Crystal	Symmetry	System	Method	Remark	Result
GeBiSbTe4	-	Au_Ge in a sheet, 1-in-4 replacement	PBEsol	-	a-axis length 4.210 Å; distance between the outermost atomic planes 11.00 Å; average bond length at the dopant site (3 nearest neighbors) 2.671 Å; ΔA_atom/A_atom -0.351 %
MoSTe	R3m, #160	freestanding sheet, 1L nanosheet	WC	doubtful	E_vac − E_CBM 4.83 eV
InGaPSb	P3m1, #156	-	PBEsol	-	a-axis length 4.194 Å; unit-cell edge length c 7.061 Å; density 5.207 g/cm^3; average nearest-neighbor distance ⟨d_NN⟩ 2.548 Å; shortest interatomic distance 2.501 Å
(10-11) alpha-zirconium surface	-	4.9 Å thick layer	r2SCAN	doubtful: the cells may differ in a second way, such as a distortion that only some of them made, so their differences needn't come from the stated change	mean density of states in a window of roughly ±0.2 eV centred on E_F 1.202 states/eV per atom
HfSSe	P3m1	P substituting for S, under +1.5% of biaxial strain in the (0001) plane, 1 in 9	PBE+D3(BJ)	-	a-axis length 3.715 Å; unit-cell edge length c 5.818 Å; average bond length at the dopant site (3 nearest neighbors) 2.554 Å; change in average atomic volume -1.412 %
Hf4CN3	Pm-3m, #221	-	r2SCAN	-	mean atomic volume 11.7 Å³/atom
CoNiCu	I4mm, #107	-	MACE-MPA-0 (machine-learned potential)	-	bulk modulus 172 GPa
V5B2Si	Fmmm	Hf substituting for V (3-fold site), 1 in 20	LDA	-	mean density of states in a window of roughly ±0.4 eV centred on E_F 0.494 states/eV per atom
(010) FeNiB2 surface	Amm2, #38	7.3 Å thick layer	PBE	-	net magnetization 0.35 Bohr magnetons per atom
(100) HfZrTi2N2 surface	Cmmm, #65	10.4 Å thick layer	PBEsol	-	electron work function 3.63 eV
Zr6C5N	P-31m, #162	-	MACE-MPA-0 (machine-learned potential)	-	mean atomic volume 12.9 Å³/atom
GeSi3C3Sn	P3m1, #156	-	r2SCAN	-	mean density of states in a window of roughly ±0.4 eV centred on E_F 0.126 states/eV per atom